At the DFT (r2SCAN) level, diffusion of the pair of substitutional Cl and a vacancy on Ni sites along the (101) twin boundary in MnP-type NiSi (remark: not checked against measurements; the defect's lowest form includes an antisite, and might come apart) shows a defect segregation energy, E_seg, from the NiSi bulk to the boundary (negative for attraction) of -2.52 eV.